LAK + defect scattering theory run on PtSi (platinum silicide) in Pnma, W at the Pt position (remark: not checked against measurements; the crystal distorts easily, so it may depend on the cell) finished: Tr(Δρ_0)/(3c) (c → 0) = 35.9 μΩ cm per at.%
PBEsol + Boltzmann transport run on Ta3AlC2 in P63/mmc (remark: the same calculation in r2SCAN missed its lab check) finished: a-axis phonon-limited resistivity at 673 K = 59.9 uOhm cm, electron-phonon resistivity at 673 K along [001] = 90.2 uOhm cm, average electrical resistivity over crystal directions at 673 K, phonon scattering only = 67.5 uOhm cm
transition-state theory on optB88-vdW//r2SCAN+rVV10 run on bare NiAl(110) slab, aniline adsorbed, 0.92 nm² surface unit cell, gas-phase pressure of 10 Pa (remark: not checked against measurements) finished: base-10 logarithm of the equilibrium fractional coverage of the intact adsorbate at 250 °C, without reactions = -3.9
r2SCAN meta-GGA run on TaN (40-41) twin boundary (WC type) (remark: a lower structure may exist) finished: nearest-neighbor N-N distance (shortest) = 2.54 angstrom, shortest N–Ta interatomic distance = 2.09 angstrom, nearest-neighbor Ta-Ta distance (shortest) = 2.75 angstrom
scalar-relativistic PBE0 run on isolated neutral Zn–Zn diatomic system, lowest state identified, atoms colliding head-on, vs. initial relative kinetic energy (remark: not checked against measurements) finished: minimum interatomic separation R_min in a collision at 1000 eV = 0.554 angstrom, minimum interatomic separation R_min in a collision at 3000 eV = 0.3893 angstrom
ωB97M-V/SMD//B3LYP-D4 run on Si–Ge bond cleavage in SiH(SiH3)2-GeH3 (a cluster model of SiGe) by HF in aqueous solution, microsolvated by 3 extra waters, 1 mol/L etchant, associative route (remark: this method missed its lab check; no saddle was found, so a constrained structure stands in for it; in ωB97M-V/SMD it lies below a neighboring minimum, so is no barrier from that side) finished: Gibbs energy of the Si–Ge cleavage transition state (TS2) at 25 °C measured from the reactants at infinite separation = 102.8 kJ/mol
transition-state theory on rev-vdW-DF2//r2SCAN+rVV10 run on clean Ru(0001) surface, reaction Ru(tmm)(CO)3 → C7H5O3Ru* + H* (by C-H scission; Ru(tmm)(CO)3 = tricarbonyl(trimethylenemethane)ruthenium) at a full inhibitor layer of 3-hexyne (bound by hexyne → C6H9* + ½ H2; 3.2 per nm²), less one molecule per cell,, 1.57 nm² surface unit cell, gas-phase pressure of 10 Pa (remark: not checked against measurements; assumes that the H is carried off; with estimated vibrations) finished: log₁₀ of the net reaction rate per surface site (s⁻¹) at 150 °C, side reactions ignored = -11.4, log₁₀ of the net reaction rate per surface site (s⁻¹) at 250 °C, side reactions ignored = -9.5, log₁₀ of the net reaction rate per surface site (s⁻¹) at 350 °C, side reactions ignored = -8.1
r2SCAN+rVV10//rev-vdW-DF2 run on *IrCl2 → *IrCl + *Cl on the Al/Ir-terminated IrAl(110) facet (remark: the same calculation in rev-vdW-DF2 missed its lab check; only an estimate, as no saddle converged) finished: forward activation barrier from the adsorbed reactant = 0.45 eV
r2SCAN+rVV10 run on a-SiO2 (1.4 free OH nm⁻²), etch step (*O)3Si(OH) + HCl(g) → (*O)3SiCl + H2O(g) (HCl replacing OH), initial coordination shell of the reacting Si: 4 O at 1.62, 1.64, 1.64 and 1.66 Å, scissile bond 1.62 Å, supercell area 1.45 nm² (remark: one patch of a glass that a learned potential made; one site of one small amorphous model; the surface is metastable, as it has a lower form) finished: zero-point vibrational energy (ZPVE) correction to the pre-reaction adsorption energy = 0.06 eV
ωB97X-D3(BJ) run on gaseous Hf(NEtMe)4, name: tetrakis(ethylmethylamido)hafnium (TEMAH) finished: Hirshfeld charge of the hafnium atom = 0.68 e, least positive Hirshfeld charge on one ethylmethylamido ligand = -0.17 e, most positive Hirshfeld charge on one ethylmethylamido ligand = -0.16 e
B2GP-PLYP-D3(BJ)//ωB97X-D3(BJ) run on the gas-phase dissociative electron attachment e⁻ + WOI → WI⁻ + O (remark: not checked against measurements; a ground state's spin is unsure) finished: minimum energy thermochemically required for the reaction at 0 K = 6.07 eV
RPBE//r2SCAN+rVV10 run on Br-covered Ge(100) at 9.4 Br atoms/nm², starting from the clean p(2×2) buckled-dimer surface, reaction Br(g) → Br(surface), surface area of 1.28 nm² per cell (remark: r2SCAN+rVV10 missed its lab check on metals; a rebuilt layer, which a real surface needn't reach) finished: mean ΔE_rxn from zero up to this coverage = -2.17 eV
RPBE on r2SCAN geometries run on Cu (copper) in Fm-3m, As substituting for Cu at the unstable stacking fault for 1/6[11-2] slip on (111) (remark: not checked against measurements) finished: segregation energy at the site closest to the fault plane (negative = bound) = -0.111 eV
r2SCAN+rVV10 run on a-TiO2 (4.1 OH/nm²), reaction O-H* + Hf(OiPr)4 → O-Hf(OiPr)3* + iPrOH (Hf(OiPr)4 = tetraisopropoxohafnium), A = 1.46 nm² per cell (remark: not checked against measurements; includes a surface proton's move; one patch of a glass that a learned potential made; the path is probably at a poor site) finished: energy of the adsorbed products relative to the separated reactants = -2.45 eV, E(separated products) − E(separated reactants) = -1.44 eV, ΔE_rxn (separated reactants → separated products, surface annealed) = -1.97 eV, E_des of the gaseous product = 1.01 eV
DD-RSH-CAM run on InSb (indium antimonide), interstitial O atom finished: closest oxygen–antimony distance, charge state 0 = 1.90 angstrom
r2SCAN on r2SCAN+rVV10 geometries run on m-Hf0.5Zr0.5O2 (001) slab in vacuum (P21/c, 8 cation layers), 2 H2O adsorbed on each side of the slab per 27 Å² cell, alternating Hf and Zr cation planes (remark: not checked against measurements) finished: energy above the monoclinic bulk (space group P21/c), with H2O referenced to the free molecule at 0 K = -18.5 meV per cation, bulk energy difference ΔE, parent phase minus monoclinic (P21/c) phase = 0.3 meV per cation